Computed values

Formula, Case, Method, Quadrupole coupling eQVzz/h of ¹³⁷Ba [MHz], Net spin on the atom (in its Voronoi cell) [electrons]
monoclinic HfO₂, "complex formed by a tungsten-on-hafnium substitution and a barium-on-hafnium substitution, charge -2, spin 1, about C1 symmetry, nucleus: Ba with 8 O at 2.35 to 3.34 Å, part of the defect, 3.38 Å from the atom with the most spin", PBEsol on HSE06 geometries, 115, 0.002